* zinc blende GeSi, gold substitutional on germanium (Au_Ge), ordered model, q = -1, n_def = 1×10²⁰ cm⁻³, without phonon-carrier scattering: HSE06 (partly with r2SCAN force constants) + T-matrix and Boltzmann transport (remark: the same calculation in r2SCAN missed its lab check on dopants that give free carriers; rough, as its electronic state depends on the k-points; the real, disordered material conducts heat much less well; the force constants are rough) reduction of the lattice thermal conductivity at 300 K 79 %, added thermal resistivity at 300 K 28 m K/kW
* zinc blende InP in F4̄3m, beryllium substitutional on indium (Be_In), charge state -1, free-carrier scattering neglected, defect concentration 1 × 10²⁰ cm⁻³: HSE06 (partly with r2SCAN force constants) + T-matrix and Boltzmann transport (remark: the same calculation in r2SCAN missed its lab check on dopants that give free carriers; the defect's scattering is probably a little low) reduction of the lattice thermal conductivity at 300 K 53 %, added thermal resistivity at 300 K 16 m K/kW
* wurtzite AlN in P63mc, interstitial W, neutral, 1e20 defects/cm³, averaged over directions: HSE06 (partly with r2SCAN force constants) + T-matrix and Boltzmann transport (remark: the same calculation in r2SCAN missed its lab check; from a small supercell, whose images affect the defect strongly) reduction of the lattice thermal conductivity at 300 K 76 %, added thermal resistivity at 300 K 9.4 m K/kW
* 3C-SiC, tin substitutional on carbon (Sn_C), charge state 0, 1×10²⁰ defects per cm³: r2SCAN + T-matrix and Boltzmann transport (remark: this method missed its lab check; may not be converged in the phonon mesh) reduction of the lattice thermal conductivity at 300 K 64 %, added thermal resistivity at 300 K 3.6 m K/kW
* monoclinic Ga₂O₃, iron substitutional on gallium (Fe_Ga), Ga(oct) site, charge state 0, spin S = 5/2, [defect] = 1 × 10²⁰ cm⁻³, directional average: HSE06 (partly with r2SCAN force constants) + T-matrix and Boltzmann transport (remark: the same calculation in r2SCAN missed its lab check; leaves out scattering by the defect's spin or reorientation; the change in the bonds probably reaches beyond the atoms calculated; probably a little high, from the phonon mesh) reduction of the lattice thermal conductivity at 300 K 0.54 %, added thermal resistivity at 300 K 0.34 m K/kW
* diamond-cubic Ge in Fd-3m, interstitial Ni, neutral, 1e20 defects/cm³: r2SCAN + T-matrix and Boltzmann transport (remark: this method missed its lab check; rough, as an atom is too loosely held to be harmonic) reduction of the lattice thermal conductivity at 300 K 32 %, added thermal resistivity at 300 K 7.7 m K/kW
* ZnInGaO₄ in R3m, oxygen vacancies, 1 × 10²⁰ cm⁻³ defects of charge +2 on oxygen sites surrounded by 1 Zn and 3 In, ordered structural model, phonon scattering by carriers ignored, mean over crystal directions: r2SCAN + T-matrix and Boltzmann transport (remark: this method missed its lab check on dopants that give free carriers; the defect's scattering is probably a little low; the real, disordered material conducts heat much less well; probably a little high, from the phonon mesh; a lower structure may have been missed; this charge state may not be the stable one) reduction of the lattice thermal conductivity at 300 K 19 %, added thermal resistivity at 300 K 9.6 m K/kW
* diamond (C), substitutional calcium impurity (Ca_C), charge state -2, free-carrier scattering neglected, defect concentration 1 × 10²⁰ cm⁻³: HSE06 (partly with r2SCAN force constants) + T-matrix and Boltzmann transport (remark: the same calculation in r2SCAN missed its lab check on dopants that give free carriers; from a small supercell, whose images affect the defect strongly) reduction of the lattice thermal conductivity at 300 K 81 %, added thermal resistivity at 300 K 1.6 m K/kW